First-principles data

NaAlSi, (100)-oriented slab, about 8 Å thick, with Mg for the outermost Al by GGA-PBEsol → DOS near EF (about ±0.2 eV) 0.538 states/eV per atom